compound, system, theory, remark, result
layered hexagonal (held flat) GaN, clamped to the wurtzite phase's (0001) plane at +3% biaxial strain, r2SCAN+rVV10, -, mean Bader charge of Ga 1.71 e; mean Bader charge of N -1.71 e
w-GaN with 12.5% O on the anion sublattice and 4.17% compensating vacancies on the cation sublattice, "stress-free, Ga46N42O6 cell", r2SCAN+rVV10, -, mean Bader charge of Ga 1.69 e; mean Bader charge of N -1.67 e; mean Bader charge of O -1.32 e
wurtzite GaN with Gd on 25% of the cation sites, "stress-free, one quasi-random Ga36Gd12N48 cell", r2SCAN+rVV10, -, mean Bader charge of Ga 1.62 e; mean Bader charge of Gd 1.89 e; mean Bader charge of N -1.69 e
"magnesium and niobium co-doped GaN, hexagonal BN-like polymorph with planarity enforced, 33.3% and 16.7% of cation sites respectively", "stress-free, one quasi-random Ga24Mg16Nb8N48 cell", r2SCAN+rVV10, -, mean Bader charge of Ga 1.69 e; mean Bader charge of Nb 2.39 e; mean Bader charge of Mg 1.71 e; mean Bader charge of N -1.81 e
wurtzite GaN with Mg on 12.5% of the cation sites and Ti on 12.5% of the cation sites, "stress-free, one quasi-random Ga36Mg6Ti6N48 cell", r2SCAN+rVV10, -, mean Bader charge of Ga 1.66 e; mean Bader charge of Ti 2.04 e; mean Bader charge of Mg 1.70 e; mean Bader charge of N -1.71 e
monoclinic (P21/c) ZrO2 with Ga on 6.25% of the cation sites and compensating vacancies on 1.56% of the O sites, "clamped to the polar phase's (001) plane at 0% biaxial strain, in its own lowest orientation, one quasi-random Zr30Ga2O63 cell", r2SCAN+rVV10, -, mean Bader charge of Ga 1.99 e; mean Bader charge of Zr 2.68 e; mean Bader charge of O -1.34 e
"layered hexagonal GaN alloyed with Y (33.3% of the cation sublattice), flat layers imposed", "clamped to the wurtzite phase's (0001) plane at 0% biaxial strain, one quasi-random Ga32Y16N48 cell", r2SCAN+rVV10, -, mean Bader charge of Ga 1.62 e; mean Bader charge of Y 1.98 e; mean Bader charge of N -1.74 e
"ZrO2 in the tetragonal P42/nmc structure with Ga replacing 12.5% of the cations, charge-balanced by vacancies on 3.12% of the O sites", "stress-free, one quasi-random Zr28Ga4O62 cell", r2SCAN+rVV10, "the tetragonal cell is distorted, and is tetragonal only on average", mean Bader charge of Ga 1.97 e; mean Bader charge of Zr 2.69 e; mean Bader charge of O -1.34 e
zinc blende GaN doped with 8.33% In on the cation sites, "stress-free, one quasi-random Ga44In4N48 cell", r2SCAN+rVV10, -, mean Bader charge of Ga 1.65 e; mean Bader charge of In 1.55 e; mean Bader charge of N -1.64 e
"GaN (wurtzite), Sc content 50% of cation sites", "(0001) film at -1% biaxial strain, one quasi-random Ga24Sc24N48 cell", r2SCAN+rVV10, -, mean Bader charge of Ga 1.64 e; mean Bader charge of Sc 1.88 e; mean Bader charge of N -1.76 e
"rock salt-type GaN:Mg,Hf (8.33% Mg, 8.33% Hf, relative to all cations)", "stress-free, one quasi-random Ga40Mg4Hf4N48 cell", r2SCAN+rVV10, -, mean Bader charge of Ga 1.74 e; mean Bader charge of Hf 2.44 e; mean Bader charge of Mg 1.72 e; mean Bader charge of N -1.80 e
random zinc-blende Ga0.667In0.333As alloy, -, r²SCAN, -, mean Bader charge of Ga 0.77 e; mean Bader charge of In 0.83 e; mean Bader charge of As -0.79 e
wurtzite GaN with B on 8.33% of the cation sites, "(0001) film at 0% biaxial strain, one quasi-random Ga44B4N48 cell", r2SCAN+rVV10, -, mean Bader charge of Ga 1.66 e; mean Bader charge of B 2.20 e; mean Bader charge of N -1.71 e
"Mg and Zr co-doped wurtzite GaN (4.17% and 4.17% of cation sites, respectively)", "stress-free, one quasi-random Ga44Mg2Zr2N48 cell", r2SCAN+rVV10, -, mean Bader charge of Ga 1.66 e; mean Bader charge of Mg 1.70 e; mean Bader charge of Zr 2.31 e; mean Bader charge of N -1.69 e
wurtzite GaN with Yb on 25% of the cation sites, "stress-free, one quasi-random Ga36Yb12N48 cell", r2SCAN+rVV10, -, mean Bader charge of Ga 1.64 e; mean Bader charge of Yb 1.94 e; mean Bader charge of N -1.71 e
"layered hexagonal Ga0.75Sc0.25N alloyed with B (16.7% of the cation sublattice), flat layers imposed", "stress-free, one quasi-random Ga28Sc12B8N48 cell", r2SCAN+rVV10, -, mean Bader charge of Ga 1.66 e; mean Bader charge of B 2.24 e; mean Bader charge of Sc 1.90 e; mean Bader charge of N -1.82 e